| Crystal | System | Theory | Remark | ΔE_seg of the lowest-energy segregation site vs. the most stable bulk Rh site (negative = favourable) [eV] |
|---|---|---|---|---|
| boron-containing Σ = 3 (111)[11̄0] symmetrical tilt (coherent twin) boundary in face-centred cubic Rh | 1.33 solutes per nm² of boundary | r2SCAN | this method missed its lab check; the solute's site lies off the boundary plane | 0.01 |